Computed values

[r²SCAN] wurtzite AlN doped with Y (25% of all cation sites), with the dopants restricted to alternating c-planes, stress: 0, cell: Al36Y12N48, polarization switching: homogeneous, path: via layered hexagonal (remark: not checked against measurements): ferroelectric switching energy barrier = 207.4 meV per formula unit, energy of the polarization-reversed state with respect to the starting state, for a fixed dopant arrangement = -0.1 meV per formula unit
[DD-r²SCAN] diamond cubic Si (space group Fd-3m), Au on Si's site next to interstitial Si, net spin 1 μB at charge 0 and 0 μB at charge -1, in a metastable form at charge -1 (remark: it has rearranged away from the named sites; one charge is never the lowest (negative U); such barriers missed their lab check, and real ones can be far lower): ΔEb for electron capture, q = 0 (classical, from potential energy curves along the configuration coordinate) = 0.18 eV, nonradiative electron capture barrier in the Marcus approximation, charge state 0 before capture = 0.15 eV
[r²SCAN] cubic Nb (niobium) (space group Im-3m, #229), isolated 1.17 nm thick (110) slab, slab of 5 atomic layers, ordered H adlayer (6.4 atoms/nm²) on the top surface: relaxed interlayer spacing d_1,2 (layers numbered from the top) = 2.299 Å, relaxed interlayer spacing d_2,3 (layers numbered from the top) = 2.328 Å, relaxed interlayer spacing d_3,4 (layers numbered from the top) = 2.346 Å
[DD-r²SCAN] HfZrO4 (space group Pc), Y on Zr's site, net spin 1 μB at charge 0 and 0 μB at charge -1 (remark: the same atoms are lower as another defect; such values missed their lab check): effective phonon energy at charge 0, 0/-1 configuration coordinate = 28 meV, reorganisation energy λ for q = -1, starting at the q = 0 equilibrium geometry = 1.34 eV, mean number of phonons emitted (Huang–Rhys factor) on relaxing in charge state -1 from the charge 0 geometry = 38, effective phonon energy at charge -1, 0/-1 configuration coordinate = 30 meV, emission FWHM at 0 K for electron capture in charge state 0 = 0.56 eV
[RPBE on r²SCAN geometries] hexagonal NbN (niobium nitride) (space group P-6m2, #187), Bi diffusing by the vacancy mechanism, substitutional on the N site, paired with a N vacancy, chemical potentials limited by the elemental phases or spontaneous vacancy formation, competing compounds neglected (remark: the same calculation in r2SCAN missed its lab check; an upper bound; diffusion in real samples may be far faster): Nb-rich activation energy for diffusion via equilibrium vacancies = 5.01 eV, N-rich activation energy for diffusion via equilibrium vacancies = 6.92 eV
[HSE06] O vacancy with 2 added F atoms near the amorphous HfO2/amorphous SiO2 interface, in the amorphous HfO2, 2.0 Å away from interface 1 (remark: one site in one model; the defect moves or rebonds away from this site; a lower structure may be missing; not checked against measurements): passivation reaction energy at the midgap Fermi level of amorphous HfO2, chemical potential set by F2 molecules (negative if exothermic) = -7.84 eV, energy of the passivation reaction with 2 HF that releases H2 (negative = exothermic), EF at midgap of amorphous HfO2 = -2.03 eV
[HSE06] 1T-hafnium disulfide, Pd-on-Hf substitution (remark: less sure for a partly filled d or f shell; a lower state may be missing): acceptor level (0/-1) above Ev = 1.19 eV, acceptor level (0/-1) below Ec = 0.67 eV, double acceptor level (-1/-2) above Ev = 1.55 eV, double acceptor level (-1/-2) below Ec = 0.32 eV
[HSE06] beta-gallium oxide (space group C2/m, #12), Bi-on-Ga substitution, on Ga bonded to 6 O at 2.00 Å on average, magnetization 1 μB per cell at charge +1 and 0 μB per cell at charge 0 (remark: such barriers missed their lab check, and real ones can be far lower): nonradiative electron capture barrier in the Marcus approximation, charge state +1 before capture = 0.33 eV
[r²SCAN] cubic yttrium oxide, Ta interstitial, in the lowest-lying minimum on its diffusion path (remark: the supercell may bias an open shell's anisotropy; not checked against measurements): minimum principal component of the elastic dipole tensor, charge state +2, Fermi level at the valence band maximum (positive for expansion) = 10.9 eV, median eigenvalue of Pij for q = +2 and EF = Ev (positive = lattice expansion) = 10.9 eV, highest principal component of the elastic dipole tensor, P_max (charge state +2, Fermi level at the valence band maximum, positive for expansion of the host) = 15.1 eV
[HSE06 on r²SCAN geometries] amorphous gallium-zinc oxide (1:2 Ga:Zn), O atom (bonded to 1 Ga and 3 Zn; 2.67 Å from the defect) at an O vacancy holding one H (charge -1; as H on metal; the missing O was bonded to 4 Zn; nearest metals Zn at 1.8 Å, Zn at 1.8 Å, Zn at 2.0 Å, Zn at 2.2 Å and Ga at 3.1 Å) (remark: such values missed their lab check; a learned potential made the glass; it may ionize in a larger cell; metals trap two of the electrons, and in HSE06 such forms are almost never as stable as charge +1): C_Q (e²qQ/h) of ¹⁷O = -4.39 MHz
[r²SCAN molecular dynamics] Si2N2O (disilicon dinitride oxide), Si primary knock-on atom (PKA), sinoite-type, c < b < a setting, N_3O_1 site, 200-atom supercell, 0 K, PKA directed ~3° from a back-bond direction pointing away from that neighbour, 68° from a nearest-neighbour bond direction, 81° to the c axis, impact parameter 1.6 Å to the N atom 0.7 Å ahead, one run with a 42.8 eV PKA: minimum O–Si pair separation r_min attained in the simulation box = 1.42 Å, Si–Si distance of closest approach in the simulation cell = 1.83 Å
[HSE06] Si dangling bond (backed by three O) with added NH2 near the interface of SiO2 on Si(110), in the amorphous SiO2, 4.3 Å away from interface 2 (remark: one site in one model): net spin magnetic moment in charge state 0 = 0.00 μB
[r²SCAN+rVV10] trigonal Te (space group P3121), interstitial Fe (remark: a lower state may be missing): unpaired electron number in the q = +2 state = 4, unpaired electron number in the q = +1 state = 3, unpaired electron number in the q = 0 state = 2, local magnetic moment on the Fe atom in charge state +2, within its PAW sphere = 3.17 μB, local magnetic moment on the Fe atom in charge state +1, within its PAW sphere = 2.86 μB, local magnetic moment on the Fe atom in charge state 0, within its PAW sphere = 2.52 μB
[r²SCAN on HSE06 geometries] GaN (gallium nitride), Li interstitial next to a Cd-on-Ga substitution, charge +1, spin 1/2, about Cs symmetry, nucleus: Ga with 4 N at 1.94 to 1.95 Å, 1.95 Å from the atom with the most spin: nuclear quadrupole coupling constant (NQCC) of gallium-69 = 6.89 MHz, spin density integrated over the atom's Voronoi cell = -0.003 electrons
[r²SCAN] additional Br atom in a-Ta36Si14N50, averaged over cells, 50% occupancy of the most stable site in equilibrium with ideal Br2 gas (remark: not checked against measurements; a most stable site has a host atom moved to another place, and a lower one may have been missed; the glass itself settled at a site, which makes this unsure; a learned potential made the glass): log10 gas pressure (bar, 25 °C) = 11.6, log10 gas pressure (bar, 100 °C) = 11.2, log10 gas pressure (bar, 400 °C) = 10.3
[HSE06//r²SCAN+rVV10] fluorinated anatase TiO2(001) (4.7 nm⁻² terminal F) after O→F exchange of 3.1 O nm⁻², 2 F per O, in-plane supercell area: 1.28 nm2 (remark: a rebuilt layer, which a real surface needn't reach): valence band maximum of the slab's upper half relative to vacuum = -9.91 eV, lowest empty level of the top half of the slab, measured from vacuum = -6.01 eV
[r²SCAN] amorphous Ga-Zn oxide (Ga:Zn = 5:1), O atom (bonded to 2 Ga and 1 Zn; 3.67 Å from the defect) at an O vacancy (charge +2; the missing O was bonded to 4 Ga; nearest metals Ga at 2.0 Å, Ga at 2.1 Å, Ga at 2.3 Å, Ga at 2.4 Å and Ga at 3.6 Å) (remark: not checked against measurements; a learned potential made the glass; without the cell's charged background, about 0.2 eV higher per unit of positive charge; with the core hole its sign may differ): O 1s binding energy shift in the initial-state approximation, relative to the O mean in the pristine film = 0.39 eV, defect-induced initial-state shift in the O 1s binding energy of the same atom = -0.01 eV
[r²SCAN] •N≡Ga3 dangling bond with an added F, near the interface of SiO2 on polar-face GaN, interface 2 (SiO2 on N-polar GaN(000-1)), 1.0 Å into the GaN (remark: one site in one model; shallow levels aren't counted; a lower structure may be missing; the passivant doesn't stay bonded at the defect; the defect moves or rebonds away from this site): thermodynamically stable charge state for EF at the GaN valence band maximum = 0.00 e, thermodynamically stable charge state at EF = E_CBM in GaN = -2 e
[rev-vdW-DF2] SiO2 (amorphous, surface OH: 4.1 nm⁻²), band of the N-C stretch of CH3 bonded to N (mixed with the C-C stretch of CH3 bonded to C; the lower in wavenumber of 2 such; one mode per cell) at the reacting site before the step (O)2Hf(NEtMe)2* + H2O → (O)2Hf(NEtMe)(OH)* + HNEtMe (earlier: Hf(NEtMe)4 binds at O-H and loses NEtMe as HNEtMe, then the grafted group loses NEtMe as HNEtMe to another O-H), slab model with a cell area of 1.5 nm² (remark: not checked against measurements; one small patch, and a learned potential made the glass): IIR per cell (E ⊥ surface) = 6.6 km/mol
[r²SCAN] orthorhombic Mo2C (dimolybdenum carbide) (space group Pbcn, #60), ζ-Fe2N type, a < c < b, (100)[001] shear, other stresses relaxed (remark: this method missed its lab check): ideal shear strength (first maximum of the true stress) = 20.9 GPa, ratio of ideal shear strength to shear modulus = 0.118
[ωB97X-D3(BJ)] reactant-side complex (gas-phase insertion, InF3 + SiF2 → In(SiF3)F2), singlet state: relative entropy at 298 K and 1 bar (vs. separated reactants) = -158.4 J/(mol K), r(In–F) for the extra bond linking the two reactants = 2.11 Å, MBO of the extra In–F bond between the two reactants = 0.37, sum of Hirshfeld charges on the atoms of the first reactant = 0.08 e
[HISS] self-trapped holes (a peroxide at charge +2) in amorphous InGaZnO4 (cooled at 270 K/ps), localized within a few Å of a VBM O site, initially bonded to Zn (1.94 Å), Zn (1.99 Å), Zn (2.00 Å) and In (2.22 Å), EF = E_CBM, vs. the perfect film (remark: a learned potential made the glass; not checked against measurements, and a related check on crystals missed; a single hole may be bound too weakly; one site in one model; includes a lasting rearrangement of the glass): formation energy at charge +1 = 1.91 eV
[PBE0-D3(BJ)/SMD//B3LYP-D4] neutral aqueous hydrolysis of Sc(OH)F(H2O)–OSc(OH)2(H2O) (a cluster mimicking Sc2O3) at the Sc–O bond, hydrolysis in pure H₂O, 3 explicit waters in addition to the reactants (remark: this method missed its lab check; the metal has fewer neighbors than in many solids, so may react far more easily than its film; the metal may hold too few waters; ωB97M-V's barriers on metals are below measured ones; forms with a further bridge, which can be much lower, were left out): effective activation Gibbs energy at 25 °C (maximum rise above the lowest preceding minimum, reactants included) = 32.8 kJ mol⁻¹, log₁₀(k_TST/s⁻¹) per bond (pure H₂O, 25 °C) = 7.0
[TASK] arsenic on the gallium site near the HfO2/GaAs(110) interface, 4.9 Å into GaAs from interface 2, lower (110) face of GaAs against HfO2, site bonded to 4 As (remark: one site in one model; a metastable level in HSE06; the same calculation in HSE06 missed its lab check): (0/-1) charge transition level above the VBM of GaAs = 1.44 eV, (-1/-2) charge transition level above the VBM of GaAs = 0.91 eV